First-principles data

Within rev-vdW-DF2, surface decomposition of WOCl2* to WCl2* + O* on the Si termination of tetragonal-phase WSi2(112) (remark: this method puts whole depositions too far uphill; the surface itself rearranges) is found to have a surface reaction energy ΔE, each adsorbate in its own cell of -0.58 eV.
Within rev-vdW-DF2//r²SCAN+rVV10, the etch step (*O)SiF3 + CH3F(g) → *OCH3 + SiF4(g) (CH3F breaking the last Si-O back bond; once the site has reacted with 1 HF) on a-SiO2 surface at a coverage of 4.1 F nm⁻² (initial coordination shell of the reacting Si: 3 F at 1.56, 1.57 and 1.57 Å plus 1 O at 1.61 Å, scissile bond 1.61 Å, supercell area 1.45 nm²) (remark: not checked against measurements; a better way to the gas may need less; one patch of a glass that a learned potential made; one site of one small amorphous model; the surface is metastable, as it has a lower form) is found to have an energy required to desorb the volatile reaction product of 0.32 eV.
the gas-phase dissociation AlMe3(C2H4)⁺ → AlMe2(C2H4) + CH3⁺ was studied in ωB97M-V//ωB97X-D3(BJ) (remark: not checked against measurements), where its dissociation energy D_0 equals 4.12 eV.
Within r²SCAN+rVV10, bis(ethylcyclopentadienyl)ruthenium adsorbed on a full inhibitor layer of trimethoxy(propyl)silane (bound by Si(nPr)(OMe)3 → SiC5H13O2* + CH3O*; 1.7 per nm²) on bare (100) face of TiN (simulation cell cross-section 1.78 nm²) (remark: its electronic state is in doubt) is found to have a smallest adsorbate–inhibitor H–H separation of 2.15 Å, a height of the precursor Ru atom above the topmost heavy atom of the undisturbed layer of 3.3 Å and a net Bader charge on the adsorbed molecule of 0.01 e.
Within a collision-limit estimate on ωB97M(2)//PBE0-D3(BJ), the gas-phase reaction HfCl(NH2)3 → Hf(NH2)3 + Cl (remark: not checked against measurements) is found to have a log10(k∞,max/s⁻¹) at 200 °C of -41.7, a log10(k∞,max/s⁻¹) at 300 °C of -31.5 and a log10(k∞,max/s⁻¹) at 400 °C of -24.4.
Within PBE0-D3(BJ)//ωB97X-D3(BJ), O⁻ formation from gaseous AsO2Br by electron-induced ion-pair dissociation, leaving AsOBr⁺ (remark: not checked against measurements) is found to have a 0 K thermochemical limit for the reaction of 11.75 eV.
Within r²SCAN, vacancy-trapped fluorine in W (No. 223) (most stable of the nonequivalent W vacancy sites) (remark: not checked against measurements) is found to have a base-10 logarithm of the number of vacancies per host atom needed to bind half of the fluorine atoms at 100 °C of -46.0, a base-10 logarithm of the number of vacancies per host atom needed to bind half of the fluorine atoms at 400 °C of -25.7 and a base-10 logarithm of the number of vacancies per host atom needed to bind half of the fluorine atoms at 800 °C of -16.3.
Within r²SCAN, an In atom (neighbours O at 2.05, 2.09, 2.19 and 2.20 Å; nearest metal Zn at 3.05 Å; 4.39 Å from the defect) at an O vacancy (charge +1; the missing O was bonded to 2 In, 1 Ga and 1 Zn; nearest metals Zn at 2.2 Å, In at 2.2 Å, In at 2.4 Å, Ga at 2.8 Å and Zn at 3.2 Å) in InGaZnO4 in the amorphous phase (remark: a learned potential made the glass; it may ionize in a larger cell; this form is never the stable one in HSE06) is found to have a s-like net spin within the atom's PAW radius of 0.005 electrons, an α minus β p-electron population in the atom's PAW sphere of 0.002 electrons and an on-site d spin population (PAW sphere) of 0.001 electrons.
Within r²SCAN, ScGe2 (No. 63) (at the r2SCAN equilibrium geometry, lattice constants ordered c < a < b) is found to have a ballistic conductance per unit area across the (001) plane of 0.709 ×10¹⁵ S/m², a ballistic conductance per unit area across the (100) plane of 0.594 ×10¹⁵ S/m², a ballistic conductance per unit area across the (010) plane of 0.439 ×10¹⁵ S/m², a ballistic conductance per unit area across the (110) plane of 0.588 ×10¹⁵ S/m², a ballistic conductance per unit area across the (101) plane of 0.631 ×10¹⁵ S/m² and a ballistic conductance per unit area across the (011) plane of 0.703 ×10¹⁵ S/m².
Within r²SCAN+rVV10, AlCl3 on the bare GaN(10-10) surface (molecular adsorption, coverage 1.01 nm⁻²) (remark: at best metastable, as a reacted form is lower in r2SCAN+rVV10) is found to have an adsorption-induced deformation energy of the surface of 1.49 eV, a distortion energy of the adsorbate, E_dist,ads of 2.83 eV, an interaction energy of the strained adsorbate and surface in the distortion/interaction analysis of -7.78 eV, an adsorption energy contribution from nonlocal vdW correlation of -0.47 eV, a ΔZPE of adsorption of 0.03 eV and a top harmonic vibrational wavenumber of the adsorbate of 537 cm-1.
Within r²SCAN+rVV10, O-deficient Ca-doped monoclinic Hf0.5Zr0.5O2 (P21/c), 3.12% of cations replaced by Ca, 1.56% of O sites vacant to balance the dopant and 3.12% more vacant and uncompensated (σ = 0, single SQS configuration, Zr16Hf15CaO61) is found to have a beta angle of the monoclinic unit cell of 99.0 ° and a volume per cation site of 34.73 Å^3.
interstitial H at the coincidence interface of Si-terminated CoSi2(111) with β-Si3N4(0001) (most stable site, one solute atom per 0.49 nm², matched at 4:1 surface cells, rotated by 0°, Si3N4 strained by -1.2% and -1.2%) was studied in r²SCAN (remark: an idealized interface, with no sites tried inside the Si3N4), where its distance from the H solute to the nearest Co atom equals 1.48 Å, its net atomic charge of the H solute (Bader) equals -0.20 e and its V_Vor(H solute) equals 11.2 Å^3.
Gold hopping between interstitial positions in Ge (path: the lowest for long-range travel, charge +1) was studied in HSE (remark: an unconfirmed saddle; the same calculation in r2SCAN missed its lab check), where its migration volume (positive if pressure raises the barrier) equals -2.7 Å^3, its biaxial strain sensitivity of the activation energy for migration, (001) plane, tension positive equals 16 meV/%, its lower limit over orientations of the slope of hopping barrier versus tensile strain, uniaxial loading along [110] equals 8 meV/% and its maximum strain derivative of the migration barrier over orientations, uniaxial stress along [110] (tensile strain positive) equals 8 meV/%.
interstitial H in amorphous In-Ga-Zn oxide (In:Ga:Zn = 4:1:1) (charge -1, with H bonded to In at 1.82 Å, In at 2.12 Å, Zn at 2.24 Å, and 2.36 Å from the nearest O) was studied in r²SCAN (remark: a learned potential made the glass; this method's wavenumbers just missed their lab check), where its highest hydrogen mode frequency, harmonic equals 1598 cm-1 and its Bader charge of the hydrogen atom equals -0.47 e.
Within PBE0-D3(BJ)//ωB97X-D3(BJ), the gas-phase dissociative electron attachment e⁻ + Fe(chd)(CO)2 → Fe(CO)2⁻ + chd (chd: 1,3-cyclohexadiene) (remark: not checked against measurements; the double hybrid and the other functionals disagree; a ground state's spin is unsure) is found to have a 0 K thermochemical limit for the reaction of 0.77 eV.
Within HSE, copper substituting for hafnium in m-HfO2 (charge +1, spin 1, about C1 symmetry, nucleus: Hf with 7 O at 2.03 to 2.32 Å, 2.32 Å from the atom with the most spin) (remark: hardly checked against measurements for such a metal; a lower, rearranged state exists; the ground state is unsure; the isotropic part lacks core polarization) is found to have a smallest-magnitude principal value of the ¹⁷⁷Hf hyperfine tensor of -15.0 MHz, a ¹⁷⁷Hf HFC principal value A_ii (second largest in magnitude) of -15.7 MHz and a largest-magnitude principal value of the ¹⁷⁷Hf hyperfine tensor of -16.3 MHz.
Within harmonic transition-state theory on rev-vdW-DF2, the I dissociation step SiI2N(C(CH3)(NCH(CH3)2))(CH(CH3)2)(ad) → SiIN(C(CH3)(NCH(CH3)2))(CH(CH3)2)(ad) + I(ad) on the Ni/Si-terminated NiSi(111) slab (remark: this method missed its lab check on barriers; the surface itself rearranges; the saddle has no imaginary mode on a rigid slab; close to its periodic image, so may depend on the cell's size) is found to have a log10 of the backward rate constant in site⁻¹ s⁻¹ at 300 °C and unit coverages of 6.3.
the gas-phase electron–GaH2(PH3) collision process yielding the GaH(PH3)⁺ fragment ion, a neutral H atom and 2 free electrons was studied in ωB97M-V//ωB97X-D3(BJ) (remark: not checked against measurements), where its 0 K thermochemical limit for the reaction equals 9.19 eV.
Within r²SCAN+rVV10, the removal of one surface atom as H2O(g) on surface formed by adsorbing HBr on bare MgO(100) at an areal density of 11.4 nm⁻² (1.41 nm^2 surface supercell) (remark: not checked against measurements; a rebuilt layer, which a real surface needn't reach; an upper bound) is found to have an energy of removal at the most favourable site found, using surface ligands where any are needed of 0.98 eV.
SiH3-Cl + H3O⁺(aq) (acid hydrolysis, Si–Cl cleavage) (1 M etchant, 3 more waters treated explicitly, associative channel) was studied in PBE0-D3(BJ)/SMD//B3LYP-D4 (remark: this method missed its lab check; probably too high, as the hydronium must stay beside the bond), where its free energy of activation ΔG_act (25 °C, max. rise from reactants or any prior minimum) equals 60.3 kJ mol⁻¹ and its decadic logarithm of the Eyring–Polanyi rate per bond in s⁻¹ at 25 °C with etchant at 1 mol dm⁻³ equals 2.2.
Carbon substituting for nitrogen in sinoite (Si2ON2) was studied in G₀W₀@r²SCAN + r²SCAN relaxation energies (remark: the carriers may be the host's own; a charge may not be stable; the host's gap may be too narrow; a doubtful quasiparticle; not converged with the cell's size; not checked against measurements), where its (+/0) level relative to the valence band maximum equals 0.65 eV.
Within RPBE, LiRuGa2 (No. 225) (remark: not checked against measurements) is found to have a ballistic conductance per unit area across the (001) plane of 0.847 ×10¹⁵ S/m², a ballistic conductance per unit area across the (110) plane of 0.836 ×10¹⁵ S/m², a ballistic conductance per unit area across the (111) plane of 0.830 ×10¹⁵ S/m² and an average Sharvin conductance per unit area over all plane orientations of 0.840 ×10¹⁵ S/m².
the aqueous conversion of [B(C2H3O2)(OH)2] (trigonal planar, singlet, ligand bound by 1 carboxyl O) to [B(C2H3O2)(OH)2(H2O)] (tetrahedral, singlet, ligand bound by 1 carboxyl O) (balanced by liquid water; ligand, in any protonation state: acetate) was studied in LC-ωPBE-D3(BJ)/SMD//B3LYP-D4 with no outer waters (remark: not checked against measurements), where its standard Gibbs energy difference (products − reactants) at 25 °C equals 26.0 kJ mol⁻¹.
Within GGA-PBEsol, interstitial oxygen atom at the 1/2⟨110⟩ edge dislocation in Rh (No. 225) (b = 1/2⟨110⟩, line direction ⟨112⟩, slip plane (111), defect spacing of 9.3 Å along the line) is found to have a shortest interatomic distance to O in the bulk crystal of 1.9 Å and a Löwdin charge of O in the bulk of -0.52 e.